DFT results

* Cu2Ga2Te3S [C2], (101) surface: r²SCAN surface energy γ 0.39 J m⁻²
* Sc4AuGa3 [P4/mmm], (102) slab: r2SCAN+rVV10 WF 3.75 eV
* CuHg2InS4 [I-4]: r²SCAN calculated band-gap energy 0.00 eV
* InAlN2 [Pna21]: HSE06 calculated Eg (direct) 2.81 eV, calculated band gap including spin-orbit coupling 2.81 eV [observed: Al0.5In0.5N (alloy, wurtzite, P63mc): optical gap 2.56 eV (film, sputtered on sapphire, degenerate n-type 10^20-10^21 cm-3, Burstein-Moss shifted)]